First-principles data

Q: What does HSE06 hybrid DFT give for the complex formed by substitutional bismuth and substitutional silicon in diamond-cubic Ge (at the experimental lattice parameters, charge state +1, C_3v symmetry)?
A: The mean distance from Si to 3 Ge neighbours (for the defect's Si, 64-site cell, one k-point) is 2.389 Å.